1. Nb(111) (Im-3m) grown on MgO2H2(0001) (P-3m1): r2SCAN+rVV10 minimum atom–atom distance between film and substrate 2.16 Å, interface dipole potential 3.23 eV
2. alpha-Ta2C (space group P-3m1, trigonal): r2SCAN+rVV10 adhesion energy per unit area on Ni(111) calculated with r2SCAN+rVV10 5.70 J/m²
3. SrCl2(111) (Fm-3m)/BaAgSb(0001) (P63/mmc) stack: r2SCAN+rVV10 with HSE06 band edges valence band lineup (SrCl2 measured from BaAgSb) -5.58 eV, conduction band lineup (SrCl2 measured from BaAgSb) 0.708 eV
4. I4/mmm In(101) on Fd-3m Ge(100): r2SCAN+rVV10 minimum atom–atom distance between film and substrate 2.73 Å, interface dipole potential -0.414 eV
5. CdGaON (space group Pca21): r2SCAN+rVV10 first-step magnesium uptake by weight of starting material 2.9 %
6. Hg3SiS2F6 (space group P-3m1, trigonal): r2SCAN+rVV10 density 6.59 g/cm³, decomposition energy ΔE_d (compound minus competing phases) 53 meV/atom, E_coh per atom 3.53 eV atom⁻¹; vs observed: Hg3SiS2F6 (α, orthorhombic): density 6.57 g/cm³ (direct experimental density)
7. Au(100) (Fm-3m) grown on TaVO5(100) (Pnma): r2SCAN+rVV10 (remark: this method failed a lab check: work of separation) work of separation 0.264 J/m²
8. 2D heterostructure ZrSSe/WSe2: r2SCAN+rVV10 with HSE06 band edges conduction band lineup (ZrSSe measured from WSe2) -1.37 eV
9. Na0.5Ag0.5TaO3/KTaO3 on BaTiO3(001): a dielectric-dependent hybrid + spin-orbit coupling valence band lineup (Na0.5Ag0.5TaO3 measured from KTaO3) 0.511 eV, computed band gap of Na0.5Ag0.5TaO3 3.52 eV, computed band gap of KTaO3 3.77 eV
10. PtSi(101) (Pnma) grown on Ba2ZrS4(110) (I4/mmm): r2SCAN+rVV10 (remark: this method failed a lab check: work of separation) work of separation 1.22 J/m²
11. C2/c SrAl4O7(110) on Fd-3m Ge(111): r2SCAN+rVV10 work of separation 1.36 J/m², minimum atom–atom distance between film and substrate 1.81 Å, interface dipole potential -2.42 eV
12. KI(100) (Fm-3m) grown on SrTiO3(100) (Pm-3m): r2SCAN+rVV10 work of separation 0.364 J/m², minimum atom–atom distance between film and substrate 2.91 Å, interface dipole potential -0.0258 eV